First-principles data

At the r2SCAN-D4//ωB97X-D3(BJ) level, IrCl₃ + (CH₃)₃CNH₂ → Ir((CH₃)₃CNH)Cl₂ + HCl (protonolysis, gas phase) (remark: the same calculation in ωB97M-V missed its lab check on activation energies; strong spin-orbit coupling is left out) shows a ΔH‡ (298 K, triplet path, vs. separated reactants) of -22.7 kJ mol⁻¹.
At the ωB97M-V//ωB97X-D3(BJ) level, the addition reaction RuOF₄ + H₂S → Ru(OH)(SH)F₄ in the gas phase (remark: not checked against measurements; spin-contaminated; a far lower saddle may exist) shows a ΔH‡ (298 K, triplet path, vs. separated reactants) of 92.7 kJ mol⁻¹.
At the ωB97M-V//ωB97X-D3(BJ) level, the gas-phase silylation reaction GeH₄ + Si₂Cl₆ → GeH₃SiCl₃ + SiHCl₃ (remark: not checked against measurements) shows an enthalpy of the singlet transition state relative to the separated reactants at 298 K of 268.8 kJ mol⁻¹.
According to r2SCAN-D4//ωB97X-D3(BJ), vapor-phase SiF₂ insertion into a bond of Ti(CH₃)Cl₃ producing Ti(SiF₂CH₃)Cl₃ (remark: the same calculation in ωB97M-V missed its lab check on activation energies) has an enthalpy of the singlet transition state relative to the separated reactants at 298 K of 5.9 kJ mol⁻¹.
At the r2SCAN-D4//ωB97X-D3(BJ) level, the reaction of InF₃ with PH₃ to form In(PH₂)F₂ and HF in the gas phase (remark: the same calculation in ωB97M-V missed its lab check on activation energies) shows an enthalpy of the singlet transition state relative to the separated reactants at 298 K of -11.3 kJ mol⁻¹.
According to CCSD(T)//ωB97X-D3(BJ), vapor-phase SiF₂ insertion into a bond of SiBr₄ producing SiBr₃SiBrF₂ (remark: the same calculation in ωB97M-V missed its lab check on activation energies; its basis overbinds saddles with such heavy atoms, so the barrier is probably too low) has an enthalpy of the singlet transition state relative to the separated reactants at 298 K of 66.1 kJ mol⁻¹.
At the PBE0-D3(BJ)//ωB97X-D3(BJ) level, the gas-phase silylation SiH2I2 + Si2Cl6 → SiH2ISiCl3 + SiCl3I (remark: not checked against measurements; a lower saddle may exist) shows an enthalpy of the singlet transition state relative to the separated reactants at 298 K of 274.0 kJ mol⁻¹.
At the PBE0-D3(BJ)//ωB97X-D3(BJ) level, the gas-phase ligand exchange TaBr5 + SiH(CH3)3 → TaHBr4 + SiBr(CH3)3 (remark: not checked against measurements) shows an enthalpy of the singlet transition state relative to the separated reactants at 298 K of 34.7 kJ mol⁻¹.